At the LAK on r2SCAN geometries level, an O atom (bonded to 4 In; 2.74 Å from the defect) at an O vacancy holding two H (charge +2; as one H on metal and a hydroxyl; the missing O was bonded to 2 In and 1 Zn; nearest metals Zn at 1.8 Å, In at 2.2 Å, In at 2.5 Å, In at 3.4 Å and In at 3.4 Å) in amorphous In-Zn-O with In:Zn = 5:1 (remark: such values missed their lab check; a learned potential made the glass) shows a ¹⁷O quadrupole coupling C_Q (eQV_zz/h) of 3.21 MHz.